DFT results

We ran HSE06 on beta1-Cu3Al in Fm-3m (-0.75% uniaxial strain along [111]) and found that its theoretical band gap is 0.0 eV. We ran HSE06 on TaHfInC in P-6m2 and found that its theoretical band gap is 0.0 eV. When TiS2 in Pa-3 is calculated with HSE06, the theoretical band gap is 0.0 eV. Experiment gives TiS2 (C6, P-3m1) an optical gap of 0.7 eV (298 K, Ti1+xS2, x near 0). We ran WC on ScLa2Ga3 in P4/mmm and found that its theoretical band gap is 0.0 eV. We ran r2SCANh on ordered Sc0.25Al0.5Ga0.25N in Pmm2 (using the YAl2GaN4 cell parameters) and found that its theoretical band gap is 3.7 eV. We ran LDA on Ni6InSb in P-6m2 and found that its theoretical band gap is 0.0 eV. When Pd7Sn in Fm-3m is calculated with r2SCAN+SOC, the theoretical band gap is 0.0 eV. We ran r²SCAN on Pb2SbAsO4I2 in Amm2 and found that its theoretical band gap is 2.2 eV. When ordered Cd0.25Hg0.75S in R3m (pressurized to 0.5 GPa) is calculated with HSE06, the theoretical band gap is 0.7 eV. When Rh2CuGa in Fm-3m (using the Rh2CuSn cell parameters) is calculated with r²SCAN, the theoretical band gap is 0.0 eV. We ran PBE0 on Rb2SrMgBi2 in P-4m2 and found that its theoretical band gap is 1.6 eV. We ran HSE06 on AgRhSe2 in R-3m and found that its theoretical band gap is 0.4 eV. We ran HSE06 on Rb2NaRhH6 in P-3m1 and found that its theoretical band gap is 4.5 eV. We ran HSE06 on cubic perovskite BaMoO3 in Pm-3m (-0.5% uniaxial strain along [001]) and found that its theoretical band gap is 0.0 eV. We ran PBEsol on ordered Sn0.5Si0.5Pb3 in P3m1 and found that its theoretical band gap is 0.0 eV. We ran WC on MgHfIrGa in F-43m and found that its theoretical band gap is 0.0 eV.